Simulation summary

Crystal	Symmetry	Case	Theory	Result
In2MoN6W	R3	-	r²SCAN	onset of the high-absorption region (α ≥ 10/μm) 2.191 eV; reflectivity R(λ = 589 nm) 39.50 %; refractive index at 589 nm 4.369; refractive index at 193 nm 2.144; absorption index k at 193 nm 1.621
Ge4NiZr	P4/mmm	-1% (001) biaxial strain	r²SCAN	strain perpendicular to the (001) plane 0.905 %